{"compound": "WMnGaC", "space_group": "No. 187", "method": "r²SCAN", "remark": "doubtful", "formation energy [eV per atom]": -0.05}
{"compound": "NbCo", "space_group": "Pnma", "method": "PET-OMat-S (machine-learned potential)", "volume [Å³ per atom]": 14.3}
{"compound": "Ba6Au3Sb2As", "space_group": "C2/c", "method": "HSE", "calculated band gap [eV]": 0.96}
{"compound": "Cu2ZnSi2", "space_group": "C2/m", "system": "+2% biaxial strain in the (001) plane, other dimensions held", "method": "HSE", "density of states within about 0.2 eV of the Fermi level [states/eV per atom]": 0.248, "energy relative to the unstrained cell [meV/atom]": 7.938, "mean in-plane stress, positive in tension [GPa]": 4.116}
{"compound": "Cu₂CoSnS₄ (copper cobalt tin sulphide)", "space_group": "No. 42", "method": "HSE", "largest spin moment on one atom [μB]": 2.406}
{"compound": "CaIn2Te4", "space_group": "I422", "method": "r²SCAN", "hole mass (harmonic mean over directions) [m_e]": 0.498}
{"compound": "K₂SiBr₆", "space_group": "No. 87", "method": "r²SCAN", "volume [Å³ per atom]": 30.4}
{"compound": "ordered Mg₀.₂Cd₀.₈O", "space_group": "No. 87", "system": "uniaxially strained by +1% along [100]", "method": "HSE", "volume [Å³ per atom]": 12.5}
{"compound": "Nb2WAl", "space_group": "P4/mmm", "method": "GGA-PBEsol", "volume [Å³ per atom]": 16.6}
{"compound": "CsRbPdSe₂", "space_group": "No. 12", "system": "C2/m site ordering, fraction of unlike pairs = 36%", "method": "r²SCAN", "energy relative to the C2/m order with 71% unlike pairs [meV/atom]": -4.450}
{"compound": "CsTaCl₃", "space_group": "No. 194", "method": "TASK", "remark": "doubtful: the k-mesh, or the interpolation on it, may be too coarse", "density of states within about 0.2 eV of the Fermi level [states/eV per atom]": 0.027}
{"compound": "ordered Sn₀.₅Ge₀.₅Se₀.₅Te₀.₅", "space_group": "No. 160", "system": "uniaxially strained by +2% along [0001]", "method": "HSE", "calculated band gap [eV]": 0.30}
{"compound": "BaSrCuP₂", "space_group": "No. 36", "method": "revTPSS", "density of states within about 0.2 eV of the Fermi level [states/eV per atom]": 0.588}
{"compound": "CoMnNi₄", "space_group": "No. 6", "method": "PET-OMat-S (machine-learned potential)", "volume [Å³ per atom]": 11.1}
{"compound": "α-dimagnesium tricarbide", "system": "pressurized to 6 GPa", "method": "HSE", "longest distance from C to its first shell of neighbours [Å]": 1.314, "change in volume [%]": -5.492}
{"compound": "VAu₄", "space_group": "No. 12", "system": "+3% biaxial strain in (100), no Poisson relaxation", "method": "r²SCAN", "net magnetic moment [μB per atom]": 0.00, "experiment": "unstrained VAu4 (phase not stated): saturation moment per atom = 0.166 μB (4.2 K, at 44 kOe, ordered by annealing under compression)"}